Compound & Symmetry & Case & Theory & Remark & Total magnetic moment per cell [μ_B] & Highest spin moment of any atom [μ_B] \\
\hline
monoclinic Bi2Br2MgMnS4 & C2/m & phosphorus-on-sulfur substitution (P_S) (4-fold site), sublattice concentration 1/12 & BEEF-vdW & not the ground state & 14 & 4.347 \\